Calculated properties

water-solvated [MoO(C$_{3}$H$_{2}$O$_{4}$)(OH)(H$_{2}$O)$_{2}$] complex, distorted octahedral, doublet, ligand bound by 2 carboxyl O; ligand, in any protonation state: malonate by B3LYP-D4/C-PCM with no outer waters → shortest bond length from Mo to the ligand's carboxyl O 1.993 Å, longest bond length from Mo to the ligand's carboxyl O 2.037 Å, bond length from Mo to oxo 1.675 Å, bond length from Mo to hydroxide 1.929 Å, shortest bond length from Mo to water 2.155 Å, longest bond length from Mo to water 2.379 Å